Computed values

LaCo2Ga3 in Cmcm
functional: DFT (r2SCAN)
DOS at EF: 0.31 per eV per atom

Cs2MoSe4 in Pnma
functional: r²SCAN+rVV10
mean atomic volume: 35.8 Å3/atom

phosphorus (P) in P-3m1
functional: r²SCAN+rVV10
me*: 0.29 m₀
experiment: P (black phosphorus, Cmce): electron mass 0.291 m_e (single crystal, cyclotron mass, field perpendicular to ac plane, 1.3-3.2 meV, cyclotron resonance)

RbSrZnCl5 in C2/c
functional: r²SCAN+rVV10
energy above the ground-state hull: 56 meV atom⁻¹
E_coh: 3.56 eV per atom
ρ: 2.75 g cm⁻³